Compound	Functional	Reactant Rh-C distance to the leaving group [Å]	Summed Wiberg-Mayer bond order to the departing ligand	Relaxed force constant of the bond that breaks [N/m]	Total Bader charge of the departing ligand in the reactant complex [e]	Electronic dissociation energy with fragments kept at their geometries in the reactant [kJ mol⁻¹]
gas-phase reaction RhCp(CO)(PH3) → RhCp(PH3) + CO	PBE0-D3(BJ)	1.823	1.13	367	-0.22	272
gas-phase reaction RhCp(CO)(SMe2) → RhCp(SMe2) + CO	PBE0-D3(BJ)	1.810	1.21	377	-0.25	270
gas-phase reaction Rh(allyl)(CO)2 → Rh(allyl)(CO) + CO	PBE0-D3(BJ)	1.874	0.93	288	-0.13	219
the gas-phase reaction RhCp(CO)2 → RhCp(CO) + CO	PBE0-D3(BJ)	1.846	1.02	335	-0.14	256